At the EAM (force field) level, CoPd<sub>5</sub>Ni<sub>6</sub> in Pmm2 (remark: without LO-TO splitting) shows an ω<sub>max</sub>(Γ) of 278 cm^-1.

At the HSE06 hybrid DFT level, Ir<sub>3</sub>Ge in Pm-3m shows a lowest zone-centre optic mode frequency (negative when imaginary) of 42.81 cm^-1.

According to PET-OMat-S (machine-learned potential), ordered Pd<sub>2</sub>In<sub>0.5</sub>Ga<sub>2.5</sub> in Cm has a formation energy per atom of -0.51 eV per atom.

According to r2SCAN meta-GGA, FeNi<sub>9</sub>Zn<sub>2</sub> in P4/mmm (pressure: 5 GPa) has an electronic density of states near the Fermi level (within about 0.4 eV) of 0.732 states/eV per atom, a spin polarization near E<sub>F</sub> of -50.09 % and a maximum local spin moment of 3.089 μ_B.

At the HSE06 hybrid DFT level, K<sub>2</sub>GaBSe<sub>4</sub> in Ama2 shows a theoretical band gap E<sub>g</sub> of 1.68 eV.

According to optB86b-vdW, SnGe<sub>4</sub>C<sub>7</sub> in P3m1 has a cell volume per atom of 11.7 A^3/atom.

According to DFT (PBEsol), Au<sub>2</sub>In in C2/m has a formation energy per atom of -0.12 eV per atom.

At the optPBE-vdW level, Ba<sub>2</sub>Zn<sub>7</sub>Ga in P-4m2 shows a formation energy per atom of -0.28 eV per atom.

At the DFT-LDA level, Be<sub>5</sub>Fe in F-43m (NM calculation) shows an electronic density of states near the Fermi level (within about 0.4 eV) of 0.679 states/eV per atom.

At the AM05 level, Y<sub>4</sub>AgZn in P4/mmm shows an electronic density of states near the Fermi level (within about 0.2 eV) of 1.381 states/eV per atom.

According to OFR2, Nb<sub>2</sub>MoNi in P4/mmm has a cell volume per atom of 15.3 A^3/atom.

At the r2SCAN meta-GGA level, BaScAgSe<sub>3</sub> in P2<sub>1</sub>/m (+1.6% biaxial strain parallel to (001)) shows a cell volume per atom of 26.6 A^3/atom.

At the r2SCAN meta-GGA level, L12 Ni<sub>3</sub>Al (+1% biaxial strain parallel to (001)) shows a cell volume per atom of 11.0 A^3/atom.

At the SCAN level, hexagonal close-packed V (remark: doubtful: it includes the strain energy of another functional's geometry) shows an E − E<sub>bcc</sub> of 260.3 meV per atom.

According to DFT-LDA, Ti<sub>2</sub>FePt in P4/mmm has a formation energy per atom of -0.68 eV per atom.

According to r2SCAN meta-GGA, CsHBr<sub>2</sub> in I4/mcm (shear strain of +2.25% between the [110] and [001] directions) (remark: doubtful) has an orientationally averaged effective hole mass (harmonic average) of 1.300 mₑ.